Simulation summary

Compound; Case; Functional; Remark; ¹⁷O QCC (C_Q) [MHz]; EFG tensor asymmetry
amorphous InGaZnO4; "O atom (neighbours Ga at 1.83 Å (which has 4 O), Ga at 1.92 Å (4 O), In at 2.28 Å (4 O); 2.8 Å from the defect) at an O vacancy (charge 0; the missing O was bonded to 2 In and 2 Ga; nearest metals In at 1.6 Å, Ga at 2.0 Å, Ga at 2.4 Å, In at 2.6 Å and Zn at 2.9 Å)"; LAK on r2SCAN geometries; "such values missed their lab check; a learned potential made the glass"; 4.29; 0.55